With DD-PBE0 on HSE06 geometries, we obtain for Al on Zr's site next to Ta on Zr's site in monoclinic ZrO2 (P21/c) (charge -1, spin 1/2, about C1 symmetry, nucleus: Zr with 7 O at 2.06 to 2.34 Å, 3.24 Å from the atom with the most spin) (remark: hardly checked against measurements for such a metal; the isotropic part lacks core polarization) an axial ⁹¹Zr hyperfine coupling b (A∥ = a + 2b) of 2.31 MHz.